Calculated properties

Compound  Space group  Theory  Remark  Result
ZrHf3Se8  R-3m  r²SCAN+rVV10  -  average volume per atom 26 Å^3/atom
intermetallic FeTl12  Im-3, No. 204  SevenNet-l3i5 (machine-learned potential)  without LO-TO splitting  highest phonon wavenumber at q = 0 (without LO–TO splitting) 56 cm^-1